Calculated properties

Si, substitutional Pt atom paired with a substitutional S atom (Pt_Si–S_Si), spin-polarized, total moment 1 μB at charge state -1 and 0 μB at charge state -2, not the lowest-energy structure but a metastable one at charge state -1 by DD-r²SCAN (remark: it has rearranged away from the named sites; one charge is never the lowest (negative U)) => mass-weighted lattice relaxation ΔQ between the -1 and -2 charge states 3.09 amu^½ Å, maximum atomic displacement between charge states -1 and -2 0.16 Å
ZnO, Ga at the Zn position paired with a vacant O site (Ga_Zn–Va_O), spin-polarized, total moment 0 μB at charge state +3 and 1 μB at charge state +2, not the lowest-energy structure but a metastable one at charge state +2 by HISS (remark: one charge is never the lowest (negative U); the pair isn't bound at some charges) => mass-weighted lattice relaxation ΔQ between the +3 and +2 charge states 5.71 amu^½ Å, maximum atomic displacement between charge states +3 and +2 0.39 Å